1. tetragonal MgSnS2 (I-42d): WC electron band mass 0.52 m₀
2. monoclinic ScY4LaO9 (Cm): TASK electron band mass 1.46 m₀
3. triclinic C10H12As2 (P-1): r2SCAN+rVV10 (remark: doubtful) electron band mass 3.19 m₀
4. 21H-silicon carbide (P3m1), biaxial ε_∥ = -1%, (0001) plane: GFN1-xTB (tight binding) electron band mass 0.69 m₀; vs experiment: unstrained SiC (α, P63mc): electron mass 0.6 m_e (averaged effective mass)